Calculated properties

[r2SCAN] monoclinic Cd2Sn2As2BiSb in C2, under uniaxial strain of +2.4% in the [100] direction: volume = 32.5 Å³/atom
[PET-MAD-S 1.6 (machine-learned potential)] rhombohedral CdHg3Te4 in R3m, pressure: 2 GPa: volume = 33.8 Å³/atom
[rMS-RPBEl] cubic Mg3Ca in Pm-3m: volume = 28.2 Å³/atom
[rVV10] orthorhombic HRhS2 in Pmn2_1, +1% (010) biaxial strain: volume = 16.4 Å³/atom
[MACE-MPA-0 (machine-learned potential)] TaNbWMo in I4/mmm, -1.5% biaxial strain in the (001) plane: volume = 16.7 Å³/atom
[GFN1-xTB (tight binding)] orthorhombic TiSi3C4 in Amm2, -2% (001) biaxial strain: volume = 11.1 Å³/atom
[r2SCAN] Pb2Sn2MgTe5 in R3m: volume = 32.2 Å³/atom
[SevenNet-0+D3(BJ) (machine-learned potential)] Cs2TeCl4I2 in I4/m (remark: doubtful: it relaxed to a cell whose proportions differ from the given one's by over 8%): volume = 36.6 Å³/atom